Calculated properties

With r2SCAN meta-GGA, we obtain for Ca3FeRuSe8 (R3m, #160) a calculated band gap of 0.0 eV.
With DFT (PBEsol), we obtain for AuBaGaZn2 (I4mm, #107) a formation energy of -0.4 eV per atom.
With HSE12, we obtain for Ni4V2Ge5 (Ibam) a calculated band gap of 0.0 eV.
Calculations on Na2GaH5 (P4/mmm) (on the lattice of Na2AlH5) with r2SCAN0 yield a calculated band gap of 2.3 eV.